Simulation summary

Task: estimate the r2SCAN+rVV10 result for tetragonal P42/nmc Hf₀.₅Zr₀.₅O₂ with Sc and V substituting 9.38% and 9.38% of the cations, respectively (fully relaxed, single Hf₁₃Zr₁₃Sc₃V₃O₆₄ SQS).
Answer: effective number of nearest neighbors of V 4.0, mean bond distance of V to its bonded neighbours 1.750 Å, effective number of nearest neighbors of O 2.9 and mean bond distance of O to its bonded neighbours 2.058 Å